Calculated properties

1. amorphous InGaZnO4, O atom (bonded to 3 In; 3.16 Å from the defect) at an O vacancy (charge +2; the missing O was bonded to 3 In and 1 Ga; nearest metals Ga at 2.2 Å, In at 2.2 Å, In at 2.3 Å, In at 2.6 Å and Ga at 3.4 Å): r²SCAN (remark: not checked against measurements; a learned potential made the glass; without the cell's charged background, about 0.2 eV higher per unit of positive charge; with the core hole its sign may differ) initial-state chemical shift of the O 1s binding energy from its mean in the defect-free film -0.28 eV, O 1s binding energy shift in the initial-state approximation, relative to the same atom without the defect 0.28 eV